First-principles data

ordered Cs0.75K0.25AgO [No. 44] by GGA-PBEsol -> average nearest-neighbor distance around K (CN = 4) 2.871 Å